DFT results

According to harmonic transition-state theory on r²SCAN+rVV10//rev-vdW-DF2, the reaction SiH2F* → SiHF* + H* on Ru(0001) (remark: the same calculation in rev-vdW-DF2 missed its lab check on barriers; a bond is so stretched that an adsorbate may be little more than its pieces) has a lg(k_rev/s⁻¹) at 300 °C, site-normalised, unit coverages of 11.6.